First-principles data

Crystal, Symmetry, Functional, Enthalpy of formation [eV per atom]
Ca2Rh6B3, #25, r²SCAN, -0.60
TiRhCuIn, #216, r²SCAN, -0.43